[HSE06] NiPt8 (I4/mmm) (remark: doubtful: it includes the strain energy of another functional's geometry): E_f = -0.11 eV/atom
[SOGGA] V2MoRu3 (P4/mmm), (101) surface, 11.1 Å film (remark: doubtful: it includes the strain energy of another functional's geometry): surface energy = 3.02 J/m2
[GGA-PBEsol] Ba4SrAu5 (P4/mmm), (110) surface, 11.0 Å film: mean density of states in a window of roughly ±0.2 eV centred on E_F = 0.861 states/eV per atom
[HSE06] Sr3Hf3HO8 (I4/mcm), middle pair (remark: doubtful: the cell's symmetry or starting geometry may have kept it from a lower structure): calculated largest gap near E_F = 4.608 eV, calculated energy gap between occupied and unoccupied states = 0.000 eV
[r2SCAN+rVV10] MoCr4 (I4/m), (100) surface, 12.9 Å film: surface energy = 3.80 J/m2
[HSE06] (10-10)-oriented Ni4Sc3Y surface (R-3m), 6.4-Å-thick slab (remark: doubtful: it includes the strain energy of another functional's geometry): surface energy = 1.52 J/m2
[GGA-PBEsol] Sn2HfSiO8 (Immm): minimum optical phonon frequency ω_min at the Γ point (imaginary modes negative) = 62.75 cm⁻¹
[r²SCAN] Ti6TaSiC4 (P-6m2), neutral C vacancy (site 1 of 2), 48-atom cell: mean radial shift ⟨Δr⟩ of the defect's first neighbours (negative if inward) = 0.062 Å, maximum displacement of a host atom from its unrelaxed position = 0.070 Å